DFT results

compound  space group  theory  RPA underbinding in the cohesive energy [eV per atom]
BaSrF4  I41/amd  derived from diffusion Monte Carlo on cohesion (with LDA's fixed nodes) and from the RPA on formation and cohesion (on r2SCAN's orbitals)  0.10